{"formula": "Σ13(510) GB in Cu", "xc": "LDA (SIESTA, unrelaxed, basis: double-ζ polarised)", "specific resistance [fΩ m²]": 0.1163}
{"formula": "Σ5(310) grain boundary in copper with sulfur segregated to interstitial site 1", "xc": "LDA (SIESTA, on a learned potential's structure, single-ζ)", "specific resistance [fΩ m²]": 0.8987}
{"formula": "Ru bicrystal boundary on (112̄3)", "xc": "r2SCAN (our DFT code, on a learned potential's structure)", "specific resistance [fΩ m²]": 0.6171}
{"formula": "S-decorated Σ11(332) boundary in Mo (interstitial position 1)", "xc": "r2SCAN (CP2K, on a learned potential's structure)", "specific resistance [fΩ m²]": 1.234}
{"formula": "a Σ5(310) grain boundary in Cu with C in hole 1 and C for its roomy atom, in a 2-fold cell", "xc": "LDA (SIESTA, on a learned potential's structure, single-ζ)", "specific resistance [fΩ m²]": 0.64}
{"formula": "Ru (112̄3) grain boundary with substitutional S at the loose site", "xc": "LDA (CP2K, on a learned potential's structure)", "specific resistance [fΩ m²]": 0.9055}
{"formula": "Ru (112̄1) grain boundary with C at interstitial site 1", "xc": "LDA (CP2K, unrelaxed, minimal basis)", "specific resistance [fΩ m²]": 0.3858}